Calculated properties

Si(111), with one Cl on each top Si atom, then modified (Cl replaced by F: 2.6 per nm²), recoil ejection of SiF from the surface, kick along the outward normal to the group SiF as a whole, which has 3 Si-Si bonds to the surface and whose Si lies 2.06 Å below the highest atom, 1.15 nm² cell at 0 K, one trajectory after a recoil of 7.731 eV by r²SCAN molecular dynamics => rise in potential energy 9.38 fs into the simulation 0.91 eV, rise in potential energy 19.9 fs into the simulation 2.80 eV, rise in potential energy 33.34 fs into the simulation 4.57 eV, rise in potential energy 49.5 fs into the simulation 5.19 eV, rise in potential energy 67.37 fs into the simulation 5.48 eV, rise in potential energy 86.85 fs into the simulation 6.22 eV